{"compound": "ZnTe (F-43m) with Ga on 3.12% of the Zn sites (5.6×10²⁰ cm⁻³)", "system": "periodic array of neutral dopants, at the undoped r2SCAN+rVV10 lattice, no spin-orbit coupling", "method": "LAK on r2SCAN geometries", "remark": "not checked against measurements", "calculated average energy of the spin-majority Ga s gap state, referenced to the valence-band maximum [eV]": 1.61, "calculated E − EV at the bottom of the majority-spin Ga s gap level [eV]": 1.31, "calculated top of the majority-spin Ga s level in the gap above the valence band edge [eV]": 1.69, "occupation of the majority-spin Ga s level in the band gap [%]": 100, "on-site Ga contribution to the majority-channel Ga s state in the forbidden gap [%]": 30}